Computed values

CsNaZrS3 (space group Cmcm)
functional: r²SCAN+rVV10
calculated direct gap Eg^dir: 2.20 eV

Nd(NH2SO3)3·2H2O (space group P-1)
functional: r²SCAN+rVV10
remark: 4f levels left out
calculated direct gap Eg^dir: 6.25 eV

CaPaWO6 (space group P-31c)
functional: HSE06
calculated direct gap Eg^dir: 1.24 eV

TlCuAlF6 (space group C2)
functional: HSE06
calculated direct gap Eg^dir: 4.07 eV
calculated Eg (with SOC): 3.99 eV

BiScO3 (space group C2/m)
functional: HSE06
calculated direct gap Eg^dir: 4.01 eV
calculated Eg (with SOC): 3.09 eV
calculated Eg^dir (with SOC): 3.81 eV

AgIrF6 (space group C2/m)
functional: HSE06
calculated direct gap Eg^dir: 1.51 eV

NaCaFe2Cl8 (space group P-1)
functional: HSE06
calculated direct gap Eg^dir: 0.19 eV

BaRuSbO6 (space group P312)
functional: HSE06
calculated direct gap Eg^dir: 2.57 eV

PdUCl6 (space group C2/m)
functional: HSE06
calculated direct gap Eg^dir: 1.82 eV

ZnSnSbP (space group Cc)
functional: GW (G0W0 from r²SCAN)
calculated direct gap Eg^dir: 0.89 eV
quasiparticle weight at the valence band maximum: 0.76
quasiparticle weight at the conduction band minimum: 0.77
calculated Eg (with SOC): 0.83 eV
calculated Eg^dir (with SOC): 0.83 eV

SrNiC2 (space group Amm2)
functional: HSE06
calculated direct gap Eg^dir: 0.91 eV
calculated Eg (with SOC): 0.56 eV

CaPb2Sn3Se6 (space group C2/m)
functional: r²SCAN+rVV10
calculated direct gap Eg^dir: 0.60 eV
calculated Eg (with SOC): 0.34 eV

KCdScBr6 (space group P-31c)
functional: HSE06
calculated direct gap Eg^dir: 4.28 eV
calculated Eg (with SOC): 4.14 eV
calculated Eg^dir (with SOC): 4.14 eV

CaZrSi2O7 (space group C2)
functional: HSE06
calculated direct gap Eg^dir: 6.61 eV
calculated Eg (with SOC): 6.59 eV

Sr(SeH)I (space group P6_3mc)
functional: HSE06
calculated direct gap Eg^dir: 4.37 eV
calculated Eg (with SOC): 4.24 eV
calculated Eg^dir (with SOC): 4.27 eV

CoS (space group P4/m)
functional: r2SCAN
calculated direct gap Eg^dir: 0.61 eV